1. a-HfO2 (6.7 OH/nm²), reaction O-H* + Mo(PhEt)2 → O-Mo(PhEt)(PhEt·H)* (Mo(PhEt)2 = bis(ethylbenzene)molybdenum), 1.19 nm² cell: r²SCAN+rVV10 (remark: this method missed its lab check on barriers; a lower path may exist; crowded by its periodic images; one patch of a glass that a learned potential made) energy barrier with respect to the adsorbed state 1.63 eV, TS energy relative to separated reactants 0.23 eV
2. wurtzite CoO(0001) with 5.7 bridging OH per nm² (a model of native cobalt oxide), reaction Mo(PhEt)2 → C16H19Mo* + H* (by C-H scission; Mo(PhEt)2 = bis(ethylbenzene)molybdenum), 1.40 nm² cell: r²SCAN+rVV10 (remark: this method missed its lab check on barriers; a lower path may exist; a spin crossing wasn't calculated; a structure isn't fully relaxed) energy barrier with respect to the adsorbed state 1.88 eV, TS energy relative to separated reactants 0.76 eV
3. bare TaN(100), cubic phase, distorted, reaction HfCp(NMe2)3 → Hf(C5H5)(NMe2)2* + NMe2* (HfCp(NMe2)3 = (cyclopentadienyl)tris(dimethylamido)hafnium), 1.54 nm² cell: RPBE//r²SCAN+rVV10 (remark: r2SCAN+rVV10 missed its lab check on barriers; a structure isn't fully relaxed; includes a rearrangement of the surface; its electronic state is in doubt; the ideal slab's distortion is peculiar to this cell) energy barrier with respect to the adsorbed state 0.40 eV
4. bare TiN(100), reaction SiH3(NSi2H6) → SiH2(NSi2H6)* + H* at a full inhibitor layer of butanethiol (bound by BuSH → C4H9S* + ½ H2; 5.6 per nm²), less one molecule per cell,, 1.78 nm² cell: r²SCAN+rVV10 (remark: not checked against measurements; its electronic state is in doubt; the reference layer relaxed to a lower form) energy barrier with respect to the adsorbed state 1.56 eV
5. bare Ru(0001), reaction Ir(MeCp)(chd) → Ir(chd)* + MeCp* (Ir(MeCp)(chd) = (1,3-cyclohexadiene)(methylcyclopentadienyl)iridium), 1.01 nm² cell: rev-vdW-DF2//r²SCAN+rVV10 (remark: r2SCAN+rVV10 missed its lab check on barriers; a higher saddle may lie on the way; crowded by its periodic images; the adsorbed molecule has a nearly broken bond) energy barrier with respect to the adsorbed state 0.18 eV
6. amorphous SiO2 with 4.1 OH per nm², reaction C7H5O2* + H* → PhCOOH at a full inhibitor layer of benzoic acid (bound by PhCOOH + OH* → C7H5O2* + H2O; 3.4 per nm²), 1.45 nm² cell: rev-vdW-DF2//r²SCAN+rVV10 (remark: r2SCAN+rVV10 missed its lab check on layers' densities and losses; an unconfirmed saddle; one patch of a glass that a learned potential made; the slab has a lower form) ΔE‡ 0.75 eV, highest energy barrier from a minimum lying on the path itself 0.81 eV
7. bare Cu(111), reaction C3H7O* + H2 → iPrOH + H* at a full inhibitor layer of isopropanol (bound by iPrOH → C3H7O* + ½ H2; 3.4 per nm²), 1.48 nm² cell: RPBE//r²SCAN+rVV10 (remark: r2SCAN+rVV10 missed its lab check on layers' densities and losses) energy barrier with respect to the adsorbed state 0.49 eV, TS energy relative to separated reactants 0.63 eV, ΔE_rxn (separated reactants → adsorbed products) -0.41 eV, overall reaction energy, separated reactants to separated products -0.83 eV, energy of desorption of the volatile product -0.41 eV
8. AlN(0001), with NH2 on three in four of the top Al atoms and NH3 on the rest, carrying the product of N-H* + MoO2(acac)2 → N-MoO(OH)(acac)2*, reaction MoO(OH)(acac)2* + H2 → (MoO(OH)(acac)2·H2)* (with its H-H bond parted), 1.00 nm² cell: r²SCAN+rVV10 (remark: not checked against measurements; the path was followed in a higher electronic state; the polar slab has an unscreened field; the precursor's own reaction is doubtful; the reference surface relaxed to a lower form) energy barrier with respect to the adsorbed state 1.66 eV, TS energy relative to separated reactants 1.53 eV
9. 2×1 reconstruction of the Si0.5Ge0.5 (100) surface terminated with one chlorine per dimerized atom, reaction Cl* + Si3H8 → SiH3* + SiH2(SiH3)Cl, 1.22 nm² cell: HSE06-D3(BJ)//r²SCAN+rVV10 (remark: r2SCAN+rVV10 missed its lab check on barriers; a lower path may exist; one random arrangement of the alloy) energy barrier with respect to the adsorbed state 1.84 eV, TS energy relative to separated reactants 1.41 eV
10. clean W(110) surface, reaction SiMe2(tBu)(NMe2) → SiMe2(tBu)* + NMe2* (SiMe2(tBu)(NMe2) = (tert-butyl)(dimethylamino)dimethylsilane), 1.13 nm² cell: optB88-vdW//r²SCAN+rVV10 (remark: r2SCAN+rVV10 missed its lab check on barriers) energy barrier with respect to the adsorbed state 1.07 eV, TS energy relative to separated reactants 0.08 eV
11. Si(100)-(2×1) with two H per dimer, one on each dimer atom, reaction Si-H* + NiCp2 → Si-Ni(C5H5)* + CpH (NiCp2 = bis(cyclopentadienyl)nickel), 1.18 nm² cell: rev-vdW-DF2//r²SCAN+rVV10 (remark: r2SCAN+rVV10 missed its lab check on barriers; a spin crossing wasn't calculated; its electronic state is in doubt) energy barrier with respect to the adsorbed state 0.71 eV, TS energy relative to separated reactants 0.23 eV
12. amorphous Al2O3 with 7.2 OH/nm² after Ru(chd)(CO)3 → Ru(chd)(CO)2* + CO, reaction Ru(chd)(CO)2* + H2 → Ru(chd)(CO)2(H2) (which leaves the surface), 1.11 nm² cell: r²SCAN+rVV10 (remark: not checked against measurements; one patch of a glass that a learned potential made; the saddle may be that of another motion; the slab has a lower form) energy barrier with respect to the adsorbed state 0.73 eV, TS energy relative to separated reactants 0.62 eV